rev-vdW-DF2//r2SCAN+rVV10 predicts that the etch step (*O)2Si(OH)2 + H2O(g) → (*O)Si(OH)3 + *OH (H2O breaking the Si-O back bond; once the site has reacted with 1 H2O) on amorphous SiO2 surface with 1.4 free OH/nm² (at the Si atom initially coordinated to four O atoms at 1.61, 1.63, 1.63 and 1.64 Å, breaking the 1.61 Å bond, 1.45 nm² supercell) (remark: not checked against measurements; one patch of a glass that a learned potential made; one site of one small amorphous model; the surface is metastable, as it has a lower form) has an energy change on adsorption of the intact reactant (negative if bound) of -0.69 eV, a relative energy of the product (separated reactants = 0) of -0.39 eV and a reaction energy from separated reactants to product at the most favorable site found of -0.72 eV.

r2SCAN+rVV10 predicts that a surface Cu atom (bonded to 8 Cu, and to N of the adsorbate; 0.2 Å above the adsorbate-free surface's top heavy atom; one of 2 alike) beside intact adsorbed SiMe2(NMe2)2 on bare Cu(100) slab (adsorbed at an areal density of 0.99/nm²) has a shortest Cu–Cu bond length of 2.55 angstrom, a longest Cu–Cu bond of 2.59 angstrom and a d(Cu–N_ads) of 2.25 angstrom.

RPBE//r2SCAN+rVV10 predicts that the reaction H* + H* → H2(g) (recombinative desorption; both atoms leave one Si atom) with both atoms from the first of two neighbouring top atoms that aren't dimerised (SiH-H and SiH-H) on strained Si(001)-2x1:H (−1.5% in-plane, negative for compression) (2.29 nm² simulation cell) (remark: not checked against measurements; includes a rearrangement after desorption) has a desorption energy of the gas-phase product of -0.47 eV.

DFT (r2SCAN) predicts that Cl substituting for Si at the metastable form of the coincidence interface of Si-terminated NiSi2(111) with N-terminated TiN(111) (one solute atom per 0.88 nm², matched at 7:12 surface cells, rotated by 10.9°, TiN strained by -2.8% and -2.8%) (remark: not checked against measurements; an idealized interface, with no sites tried inside the TiN; the clean interface may be only metastable; the solute relaxes over 1 Å off that site) has a min E_seg vs. substitutional solute in bulk NiSi2 (E_seg < 0: segregation favored) of -1.82 eV.

r2SCAN ΔSCF on r2SCAN+rVV10 geometries predicts that an O atom (in Cl2OW; bonded to W, and to Rh of the surface) of reacted WOCl4 (split into Cl2OW (on Rh) and 2 × Cl (on Rh)) on bare Rh(111) slab (adsorbed at an areal density of 1.01/nm²) (remark: not checked against measurements; other products may be lower) has a ΔBE(O 1s) vs. O bonded to W in WOCl4(g) (adsorbate-free surface work function Φ added) of -3.42 eV, an O 1s BE shift, initial-state part (adsorbate-free surface WF added, reference: O bonded to W in gas-phase WOCl4) of -0.76 eV and an O 1s BE shift due to final-state effects, referenced to O bound to W in WOCl4 vapor (WF of the adsorbate-free surface added to the BE) of -2.66 eV.

r2SCAN+rVV10 gives the band of the Mo-Cl stretch of Cl bonded to Mo (one mode per cell) at the reacting site after the step MoO2Cl2 → MoO2Cl* + Cl* on clean (-111) facet of m-ZrO2 (slab model with a cell area of 1.3 nm²) (remark: not checked against measurements; the product may have lower forms) an infrared band strength per cell for out-of-plane polarisation of 30 km/mol.

DFT (PBEsol) gives the band of the Si-N stretch of N bonded to three Al and Si (mixed with the symmetric Al-N stretch of N bonded to three Al and Si; skeletal bend at Al bonded to four N; one mode per cell) at the reacting site after the step SiMe3(NMe2) → SiMe3* + NMe2* on bare AlN(10-10) (slab model with a cell area of 0.9 nm²) (remark: the product may have lower forms) a mean internuclear distance r of the bonds taking part in the stretch of 1.788 angstrom.

hybrid DFT (HSE06) gives an O vacancy holding two H in amorphous In-Ga oxide (In:Ga = 1:5) (remark: a learned potential made the glass; not checked against measurements) a site-to-site standard deviation of the lowest single-hop barrier from two metal-bound H atoms to one metal-bound H and a hydroxyl group in charge state 0 of 0.33 eV.

LC-ωPBE-D3(BJ)/SMD//B3LYP-D4 gives the aqueous reaction CH3C(O)OOH + Si(OH)3(Ge(SiH3)3) → CH3COOH + Si(OH)3(OGe(SiH3)3) (undissociated molecules at 1 mol/L in pure water, no explicit solvent) (remark: checked against only a few measurements) a reaction Gibbs energy Δ_rG at 25 °C of -436.3 kJ mol⁻¹.

r2SCAN+rVV10 gives CoCp(CO)2 adsorbed on bare monoclinic HfO2(001) (adsorbed without dissociation, 0.95/nm²) (remark: the surface is metastable, as it has a lower form; a bond of the surface opens) a sum of the net atomic Bader charges over the adsorbate of -0.10 e and a ΔE_vac on adsorption of -0.53 eV.

DD-PBE0 on HSE06 geometries gives K on Ga's site in wurtzite GaN (P63mc) (charge +1, spin 3/2, about Cs symmetry, nucleus: Ga with 4 N at 1.92 to 1.96 Å, 1.96 Å from the atom with the most spin, mean of 2 alike) (remark: a state with opposed spins is lower; the ground state is unsure) a ⁶⁹Ga quadrupolar coupling constant C_Q of 19.3 MHz and a site spin magnetisation (Voronoi-cell integration) of -0.004 electrons.

rev-vdW-DF2 predicts that an ordered monolayer of the carboxylic acid C13H10O2 (R-COOH → RCOO* + H*, R = biphenyl-4-yl, H* on a surface anion) on uncovered (10-10) surface of hexagonal wurtzite-type ZnO (2-molecule cell, 2.39 molecules/nm²) has an average number of bonds between adsorbate and surface, N_b of 2 per molecule and an average length of the bonds between the molecule's oxygen and surface zinc of 2.01 angstrom.

RPBE on rescaled rev-vdW-DF2 geometries predicts that H occupying a subsurface interstitial site under ferromagnetic Ni(111) (2.1 × 10¹⁴ H atoms/cm², most stable position in the 2.15–4.3 Å depth range) has a hydrogen absorption energy E_abs referenced to gas-phase 1/2 H2 (negative values are exothermic) of 0.28 eV.

DFT-LDA gives wurtzite AlN alloyed with Ca and Zr at 8.33% and 8.33% of the cation sites, respectively ((0001) layer under equibiaxial strain of 0%, one Al40Ca4Zr4N48 special quasi-random cell, domain-wall-free polarity inversion through the h-BN-like layered structure) (remark: not checked against measurements) a polarization switching barrier of 323.2 meV per formula unit, an E_reversed − E_initial (dopants fixed in place) of 14.3 meV per formula unit and a P_sp (half the switching charge along c) of 122.4 μC/cm2.

DFT (r2SCAN) predicts that a Zn atom (bonded to 4 O; 3.97 Å from the defect) at an O vacancy (charge +2; the missing O was bonded to 1 In, 1 Ga and 1 Zn; nearest metals Zn at 2.7 Å, Zn at 2.7 Å, Ga at 2.8 Å, In at 3.1 Å and Ga at 3.6 Å) in amorphous In-Ga-Zn oxide (In:Ga:Zn = 2:1:2) (remark: such values missed their lab check; a learned potential made the glass; includes a lasting rearrangement of the glass) has a zinc-67 quadrupolar coupling C_Q of -13.6 MHz and a quadrupolar asymmetry parameter η_Q of 0.59.

transition-state theory with Eckart tunneling on r2SCAN-D4//ωB97X-D3(BJ) gives the gas-phase oxidative addition Ru(cod)(CO)2 + CH4 → RuH(CH3)(cod)(CO)2 (cod: 1,5-cyclooctadiene) (remark: the same calculation in ωB97M-V missed its lab check on rates; may be far slower at low pressure) a log10 of the high-pressure-limit rate constant (cm³ molecule⁻¹ s⁻¹) at 100 °C of -23.3, a log10 of the high-pressure-limit rate constant (cm³ molecule⁻¹ s⁻¹) at 200 °C of -21.3, a log10 of the high-pressure-limit rate constant (cm³ molecule⁻¹ s⁻¹) at 300 °C of -19.9 and a log10 of the high-pressure-limit rate constant (cm³ molecule⁻¹ s⁻¹) at 400 °C of -18.9.

r2SCAN+rVV10 predicts that an antiparallel bilayer of CdI2-type ZnBr2 on SnSe2 with its upper layer shifted 5/6 of the cell's long diagonal from AbC CbA stacking (strain-matched to a common lattice, stacking letters run upward with anion sites capitalized, AbC AcB falls at 1/3) (remark: not checked against measurements) has an energy difference relative to the AbC AcB stacking configuration of 39.89 meV per unit cell, an interlayer distance between facing atomic planes of 3.620 angstrom and a Δφ (electrostatic potential in vacuum, above minus below) of 58.4 mV.

rev-vdW-DF2//r2SCAN+rVV10 predicts that the etch step (*N)Si(OH)3 + H2O(g) → *NH + Si(OH)4(g) (H2O breaking the last Si-N back bond; once the site has reacted with 2 H2O) on a-Si3N4 surface at coverages of 4.3 nm⁻² for NH2 and 4.3 nm⁻² for NH (Si site, reactant r(Si-O) = 1.62, 1.64, 1.64 Å and r(Si-N) = 1.75 Å, rupture of the 1.75 Å bond, A_cell = 1.16 nm²) (remark: not checked against measurements; one patch of a glass that a learned potential made; one site of one small amorphous model; the surface is metastable, as it has a lower form) has an energy change on adsorption of the intact reactant (negative if bound) of -0.55 eV.

hybrid DFT (HSE06) predicts that the point defect Cd_Al in sapphire (Al2O3) (charge +1, spin 1, about C3 symmetry, nucleus: O with 3 Al at 1.84 to 1.96 Å and 1 Cd at 2.04 Å, 2.8 Å from the atom with the most spin, mean of 3 alike) has a ¹⁷O HFC principal value A_ii (lowest in magnitude) of 6.92 MHz, a ¹⁷O A-tensor eigenvalue of intermediate magnitude of 6.97 MHz, a ¹⁷O A-tensor eigenvalue of largest magnitude of -52.8 MHz and a core correction A_1c to the ¹⁷O Fermi-contact hyperfine coupling of 16.6 MHz.

PBEsol ΔSCF on r2SCAN+rVV10 geometries predicts that a surface O atom (bonded to Si, and to W of the adsorbate; 0.1 Å above the adsorbate-free surface's top heavy atom) beside the adsorbed product of the step O-H* + WF6 → O-WF5* + HF on OH-terminated 4H-SiC(0001) (one OH per surface Si atom) (adsorbed at an areal density of 1.02/nm²) (remark: its lab check passed, but had no case like this; an idealized termination; the product may have lower forms) has an O 1s BE (vs. E_vac of the adsorbate-free surface, one-point calibration to experiment) of 537.11 eV.

r2SCAN with semicore states predicts that an In atom (bonded to 5 O at 2.06 to 2.21 Å) in amorphous oxide with a metal composition of In:Ga:Zn = 3:2:1 (defect-free quenched configuration #6) (remark: such values missed their lab check, which had only other elements; a learned potential made the glass) has a ¹¹⁵In C_Q of -245 MHz.

r2SCAN+rVV10 gives the etch step (*Ge)(*GeF)2GeF + NH3(g) → (*Ge)(*GeF)2Ge(NH2) + HF(g) (NH3 replacing F) on Ge(110) with a full layer of F, one on each top Ge atom (in-plane supercell area: 1.36 nm2) a bond distance of the new Ge–N bond in the final state of 1.82 angstrom.

DFT (r2SCAN) predicts that interstitial Pd diffusion in zinc-blende InP (path: the lowest for long-range travel, charge 0) (remark: this method missed its lab check) has a migration barrier at a hydrostatic volumetric strain of -1.5% of 0.589 eV, a migration barrier at a hydrostatic volumetric strain of +1.5% of 0.582 eV, a diffusion barrier with -2% equibiaxial strain applied in the (001) plane (most favourable orientation) of 0.565 eV, a diffusion barrier with +2% equibiaxial strain applied in the (001) plane (most favourable orientation) of 0.556 eV, a migration energy at -1% strain under uniaxial stress along [110], most favorable orientation of 0.565 eV and a migration energy at +1% strain under uniaxial stress along [110], most favorable orientation of 0.564 eV.

DFT (r2SCAN) gives the point defect Br_i in RuAl intermetallic (Pm-3m) (preferred site, Br with 2 Al and 4 Ru as neighbors, host Al displaced from regular lattice positions, HBr as Br source and H2 as by-product) (remark: not checked against measurements; the small cell strains the interstitial, raising its energy) a heat of solution without zero-point correction of 7.47 eV and a ZPE-corrected solution energy of 7.50 eV.

r2SCAN+rVV10 on rescaled rev-vdW-DF2 geometries predicts that O in-diffusion at Si/Ti-terminated TiSi(210) (axes b < c < a, 1.0 O atoms/nm², from its most stable site up to 2.15 Å deep to that 2.15 to 4.3 Å deep) (remark: not checked against measurements; a host atom moved far off its site) has a ZPE-uncorrected overall barrier of 1.19 eV.

hybrid DFT (HSE06) gives a C dangling bond with three Si back bonds near the interface of SiO2 on 4H-SiC{0001} polar faces (0.8 Å into the 4H-SiC from interface 2, the C face, (000-1), of 4H-SiC against SiO2, total charge -1, reaction: C-H + H in a bond of the channel → bare C + H2) (remark: one path at one site in one model; the bonds that change differ from those named; only one step of a longer route, starting from an intermediate; this method missed its lab check) an energy of the initial state relative to the neutral dangling bond alone, H2 in the gas and an electron at the conduction edge of 4H-SiC of -2.70 eV.

DFT (r2SCAN) gives a Zn atom (bonded to 4 O; 2.42 Å from the defect) at interstitial H (charge +1; as a hydroxyl; nearest metals Zn at 2.4 Å, Zn at 2.4 Å, Zn at 2.5 Å, In at 2.8 Å and Ga at 2.8 Å) in amorphous In-Ga-Zn oxide (In:Ga:Zn = 1:3:6) (remark: such values missed their lab check; a learned potential made the glass; includes a lasting rearrangement of the glass) a zinc-67 quadrupolar coupling C_Q of 11.2 MHz and a quadrupolar asymmetry parameter η_Q of 0.68.

PBEsol on r2SCAN geometries gives V on Ta's site in TaC (Fm-3m) an atomic magnetic moment of vanadium of 0 μB.

DFT (r2SCAN) predicts that an ordered alloy formed by replacing 1 out of every 8 Ti atoms with V in TiN (titanium nitride) (Fm-3m) (neutral Ti7VN8 cell of symmetry Fm-3m, in tension along [100], other stresses relaxed) has a magnetic moment per 16-atom cell at 0% tensile strain of 1.22 μB, a magnetic moment per 16-atom cell at 1% tensile strain of 1.22 μB, a magnetic moment per 16-atom cell at 2.5% tensile strain of 1.21 μB, a magnetic moment per 16-atom cell at 5% tensile strain of 1.22 μB, a magnetic moment per 16-atom cell at 7.5% tensile strain of 1.24 μB and a magnetic moment per 16-atom cell at 10% tensile strain of 1.27 μB.

DFT (r2SCAN) predicts that a suspended (100)-oriented film, 0.67 nm in thickness, of NbP (niobium phosphide) (I4_1md) (4-atomic-layer slab, ordered O adsorption on the top side at a coverage of 2.6 × 10¹⁴ atoms/cm², conduction along [010] at 300 K) (remark: not checked against measurements; magnetic here, unlike the bulk, perhaps spuriously; functionals differ widely on its moments) has a Sharvin conductance per unit width of 2.20 G₀/nm, a ballistic conductance per unit cross-sectional area of 0.255 ×10¹⁵ S/m², a specific ballistic conductance (G/A) divided by its bulk value of 4.22, an electrical conductivity normalized to the bulk value for the same constant relaxation time of 2.02, a percentage of ballistic conductance carried by majority-spin electrons of 51 % and a ballistic conductance relative to the clean film along the same crystal direction of 0.538.

optB88-vdW on rev-vdW-DF2 geometries gives an ordered monolayer of the phosphonic acid C12H27O3P (R-PO(OH)2 → RPO3* + H2, R = dodecyl) on clean NiAl(110) surface (1-molecule cell, 4.33 molecules/nm²) (remark: this kind of calculation missed its lab check; such changes were mostly too negative; noisy by about 0.05 eV) a work function change upon coating of -2.03 eV.

DD-PBE0 on HSE06 geometries gives Se on O's site in beta-Ga2O3 (C2/m) (charge +1, spin 1/2, on the O site with 3 Ga at a mean 1.91 Å, about C1 symmetry) (remark: this charge is never the stable one) a net spin magnetization summed over all Ga sites of 0.05 electrons, a net spin magnetization summed over all O sites of 0.39 electrons and a net spin magnetization summed over all Se sites of 0.56 electrons.